- NbRhP [Pnma]: r²SCAN modulus of rigidity 90 GPa, tensile modulus 241 GPa
- Zr3VFe8 [R3m]: r²SCAN modulus of rigidity 79 GPa, tensile modulus 199 GPa
- ZrNbC2 [R-3m]: GGA-PBEsol modulus of rigidity 199 GPa, tensile modulus 483 GPa [experiment: Zr0.5Nb0.5C (alloy, Fm-3m): Young's modulus 451 GPa (before irradiation)]
- Sc2Sn2O7 [C2/m]: r²SCAN modulus of rigidity 42 GPa, tensile modulus 114 GPa
- ScPdP [Pnma]: r²SCAN modulus of rigidity 75 GPa, tensile modulus 192 GPa
- AsHS2 [Pna2_1]: r²SCAN modulus of rigidity 4 GPa, tensile modulus 11 GPa
- CaLu2O4 [Cmcm]: r²SCAN modulus of rigidity 70 GPa, tensile modulus 180 GPa
- ZnInPSe [R3m]: r²SCAN modulus of rigidity 31 GPa, tensile modulus 80 GPa
- Na5VO5 [Pbcm]: r²SCAN modulus of rigidity 29 GPa, tensile modulus 72 GPa
- ordered CdSnAs1.5P0.5 [C2]: r2SCAN+rVV10 modulus of rigidity 27 GPa, tensile modulus 70 GPa
- GdAgTe2 [P-42_1m]: r²SCAN modulus of rigidity 21 GPa, tensile modulus 54 GPa
- ZrGeSb [P4/nmm]: r2SCAN+rVV10 modulus of rigidity 82 GPa, tensile modulus 197 GPa
- NaGdTi2O6 [Pmn2_1]: r2SCAN+U modulus of rigidity 91 GPa, tensile modulus 232 GPa
- CuHg2BS4 [I-4]: r2SCAN+D4 modulus of rigidity 30 GPa, tensile modulus 79 GPa
- Ba11(CN2)2N6 [Pnn2]: r²SCAN modulus of rigidity 11 GPa, tensile modulus 29 GPa
- PbAl4O7 [C2/c]: r²SCAN modulus of rigidity 45 GPa, tensile modulus 119 GPa